DFT results

Formula	Symmetry	Case	Theory	Surface energy γ [J/m2]
BiCsSr	Pnma	(001) surface plane	r2SCAN+rVV10	0.45